- Yb4Ge3Si (space group Pmm2, no. 25): r2SCAN unscreened intraband plasma energy 2.72 eV, smallest eigenvalue of the unscreened plasma frequency tensor 2.29 eV, lowest volume plasmon energy Ep 14.05 eV, total solar absorptance of an opaque surface 56 %, light transmittance τv of a 10 nm layer 39 %, hyperbolic spectral bandwidth Δ(ħω) 0.00 eV
- La2NiAu3Ge4 (space group P-4m2, no. 115): r2SCAN DOS at the Fermi level 0.45 per eV per atom
- Rb(H2SO4)(HSO4) (space group P21/c, no. 14): r2SCAN avg. Bader vol. (Rb) 27.3 Å³, avg. Bader vol. (H) 1.3 Å³, avg. Bader vol. (S) 3.7 Å³, avg. Bader vol. (O) 17.4 Å³
- ScCo2BC (space group Cmcm, no. 63): r2SCAN imaginary part of the dielectric constant due to interband transitions at 3 eV 13, imaginary part of the dielectric constant due to interband transitions at 5 eV 8.4
- YPdCuGe2 (space group I-4m2, no. 119): r2SCAN reflectance at 450 nm 43 %, reflectance at 550 nm 46 %, reflectance at 633 nm 50 %, reflectance at 650 nm 50 %
- C14H13BrHgI2N4 (space group P-1, no. 2): r²SCAN+rVV10 nearest-neighbour bond length d(C–H) 1.08 Å, nearest-neighbour bond length d(C–N) 1.32 Å, first-neighbor distance r(C–C) 1.37 Å, nearest-neighbour bond length d(C–Br) 1.90 Å, nearest-neighbour bond length d(Hg–N) 2.32 Å, nearest-neighbour bond length d(Hg–I) 2.73 Å
- YAuAl (space group P-62m, no. 189): r2SCAN reflectance at 450 nm 48 %, reflectance at 550 nm 53 %, reflectance at 633 nm 55 %, reflectance at 650 nm 56 %
- Ba3Ag3Zn (space group C2/m, no. 12): r2SCAN Ba 5d partial density of states at the Fermi level per eV per Ba atom 0.91, Ag 4d partial density of states at the Fermi level per eV per Ag atom 0.027, Zn 3d partial density of states at the Fermi level per eV per Zn atom 0.004